Calculated properties

Ir3PdP (space group I4/mmm) / r2SCAN / ΔH_f: -0.19 eV atom⁻¹
PdTl2Pb (space group I4/mcm) / r²SCAN+rVV10 / V/N: 24.9 Å^3/atom
MnCrCl4 (space group P2_12_12, no. 18) / r²SCAN+U / site magnetic moment (max.): 4.45 μ_B / saturation magnetisation μ_0M_s: 0.00 T / FM stabilisation energy against the most favourable competing order: -17 meV per magnetic atom
LaMn2Ge2 (space group I4/mmm, no. 139) / r²SCAN+rVV10 / V/N: 19.5 Å^3/atom
cubic Laves phase CaIr2 / r2SCAN / density: 13.21 g/cc / formation energy with respect to competing phases: 21 meV/atom / cohesive energy E_c: 5.97 eV atom⁻¹ / D(E_F): 0.61 per eV per atom
Sr2CdN2 (space group I4/mmm, no. 139), without spin polarization / r2SCAN / elastic shear modulus: 38 GPa / Young's modulus of elasticity: 96 GPa
TiW3MoC5 (space group R3m, no. 160) / r2SCAN / bulk elastic modulus: 366 GPa
Rb2BeO2 (space group Ibam, no. 72) / r2SCAN / net spin moment: 0.00 μ_B/atom
NaFeBO3 (space group P6_3/m, no. 176) / r²SCAN+U / density: 3.25 g/cc / formation energy with respect to competing phases: 21 meV/atom
strontium silicofluoride (space group I4/m, no. 87) / PBE / density: 2.73 g/cc / formation energy with respect to competing phases: -53 meV/atom / cohesive energy E_c: 5.14 eV atom⁻¹
LuGaO3 (space group R3c, no. 161) / r2SCAN / density: 8.71 g/cc / formation energy with respect to competing phases: 87 meV/atom / cohesive energy E_c: 6.06 eV atom⁻¹; vs measured: LuGaO3 (phase not stated): density 8.8 g/cm³
RaVHO2 (space group P4/mmm, no. 123) / r²SCAN+U+rVV10 / theoretical E_g: 1.20 eV